## amorphous InGaZnO4 of low density (4.75 g/cm³), Ga atom (bonded to 4 O; 3.74 Å from the defect) at an O vacancy holding two H (charge +2; as one H on metal and a hydroxyl; the missing O was bonded to 1 In, 1 Ga and 1 Zn; nearest metals Ga at 1.8 Å, In at 2.1 Å, Zn at 2.6 Å, Ga at 3.1 Å and Zn at 3.8 Å)
LAK on r²SCAN geometries results
remark: such values missed their lab check; a learned potential made the glass
NQCC C_Q for Ga-71: -22.4 MHz

## a-Ga₂O₃, Ga atom (bonded to 4 O; 3.01 Å from the defect) at an O vacancy holding one H (charge +1; as H on metal; the missing O was bonded to 3 Ga; nearest metals Ga at 1.7 Å, Ga at 1.8 Å, Ga at 2.4 Å, Ga at 3.0 Å and Ga at 3.1 Å)
HSE06 on r²SCAN geometries results
remark: such values missed their lab check; a learned potential made the glass; includes a lasting rearrangement of the glass
NQCC C_Q for Ga-71: -8.7 MHz

## amorphous In-Ga oxide (In:Ga = 1:1), Ga atom (bonded to 5 O; 3.51 Å from the defect) at an O vacancy holding one H (charge -1; as H on metal; the missing O was bonded to 1 In and 2 Ga; nearest metals In at 1.5 Å, Ga at 1.7 Å, Ga at 2.7 Å, Ga at 3.5 Å and In at 3.7 Å)
r2SCAN results
remark: such values missed their lab check; a learned potential made the glass; metals trap two of the electrons, and in HSE06 such forms are almost never as stable as charge +1; the sign means little, as η is near 1
NQCC C_Q for Ga-71: -13.1 MHz
η (EFG): 0.97

## amorphous In-Ga-Zn oxide (In:Ga:Zn = 1:3:2), Ga atom (bonded to 4 O; 2.77 Å from the defect) at interstitial H (charge +1; as a hydroxyl; nearest metals Ga at 2.5 Å, Zn at 2.6 Å, Zn at 2.6 Å, Zn at 2.7 Å and Zn at 2.7 Å)
HSE06 on r²SCAN geometries results
remark: such values missed their lab check; a learned potential made the glass
NQCC C_Q for Ga-71: 11.3 MHz